Simulation summary

With r2SCAN+D3(BJ), we obtain for a freestanding sheet of GaTeSiAs (space group P3m1) (2-layer) (remark: doubtful) an ionization energy of 5.5 eV.